{"compound": "tetragonal Fe₂Pd₃Cu", "space_group": "P4/mmm, No. 123", "method": "PBEsol", "remark": "without LO-TO splitting", "maximum zone-center phonon frequency (no LO-TO splitting) [1/cm]": 256}
{"compound": "Ga2Al5As2Sb5", "space_group": "R3m", "system": "+2.4% uniaxial strain along [0001], other dimensions held", "method": "PBEsol", "remark": "without LO-TO splitting", "maximum zone-center phonon frequency (no LO-TO splitting) [1/cm]": 342}
{"compound": "CsRbV2N4", "space_group": "F-43m", "system": "-1% uniaxial strain along [110]", "method": "PBEsol", "remark": "without LO-TO splitting", "maximum zone-center phonon frequency (no LO-TO splitting) [1/cm]": 1060}
{"compound": "trigonal Ti₆O", "space_group": "P3̄1m, No. 162", "method": "PBEsol", "remark": "without LO-TO splitting", "maximum zone-center phonon frequency (no LO-TO splitting) [1/cm]": 516}